| Formula | System | Method | Remark | Bader charge of C (ground state) [e] | Bader charge of C (with the core hole, counting its charge) [e] | Adsorbate's gain of Bader electrons with the core hole (which overstates the charge transfer) |
|---|---|---|---|---|---|---|
| aminated (001)-oriented monoclinic HfO2 with surface densities of 3.8 nm⁻² for bridging NH2 and 3.8 nm⁻² for bridging OH | C atom (in C6O6W; bonded to O and W; C-O 1.15 Å, C-W 2.02 Å) of reacted W(CO)6 (turned into C6H2NO6W (with NH2 from the slab, on Hf)), coverage 0.95 per nm² | r²SCAN on r²SCAN+rVV10 geometries | the surface is metastable, as it has a lower form; other products may be lower | 0.82 | 0.26 | 0.16 |
| amorphous SiO2 with 2.1 OSiMe3 and 2.1 OH per nm² | C atom (in C3H6O2; bonded to 2 H and 2 C) of reacted EtCOOH (turned into C4H9O2 (with CH3 from the slab, on Si)), coverage 0.69 per nm² | r²SCAN on r²SCAN+rVV10 geometries | one small patch, and a learned potential made the glass; the surface is metastable, as it has a lower form; other products may be lower | 0.07 | -1.07 | 0.23 |